Calculated properties

Ta5Mo4Fe [P4/mmm], neutral Mo vacancy (8-fold site), 40-atom cell, from the pure elements / PET-OMat-S (machine-learned potential) / formation energy E_f: 3.08 eV
SrIrZn2(11-20) [R-3m], thickness t = 4.3 Å / r2SCAN meta-GGA / E_surf: 0.94 J/m²